DFT results

At the HSE06 level, interstitial nitrogen near the interface of SiO2 on Si3N4 (distance to interface 1 = 1.7 Å, in a-SiO2, CN(Si) = 3 at q = +1, CN(Si) = 2 at q = -3) (remark: one site in one model; includes a wider rearrangement of the stack; the defect moves or rebonds away from this site; not converged with the cell's size; its depth differs with its charge; this method missed its lab check; includes rebonding) shows an E − EV of amorphous Si3N4 for the vertical 0 → -1 transition of 3.77 eV, a reorganisation energy released in charge state -1 after vertical charge transition from 0 of 2.76 eV and a configuration coordinate displacement ΔQ for the 0/-1 transition of 18.6 amu^½ Å.